rhombohedral Sc4HfN4 [R-3m, rhombohedral], neutral Hf vacancy, 36-atom simulation cell; GGA-PBEsol; DOS near EF (about ±0.4 eV) 0.273 states/eV per atom
hexagonal LaNiSb [P6_3/mmc, hexagonal], Bi-for-Sb substitution, 1 of 8 replaced; r2SCAN+SOC; ΔE_sub 0.89 eV